First-principles data

## Cs2MgH4 (I4/mmm)
DFT-LDA results
calculated minimum vertical band gap: 2.955 eV

## 1T-SnSe2 (P-3m1), uniaxial [11-20] strain of +1.5%
r2SCAN+rVV10 results
calculated minimum vertical band gap: 1.361 eV
lab value: unstrained SnSe2 (CdI2 type (C6), P-3m1): smallest direct gap = 1.62 eV (direct transition, optical absorption)

## CaSiF6 (Fm-3m)
DD-r2SCANH results
calculated minimum vertical band gap: 14.33 eV

## InCdGaF6 (P312), biaxially strained by +1.2% in the (0001) plane
PBE0+SOC results
calculated minimum vertical band gap: 4.617 eV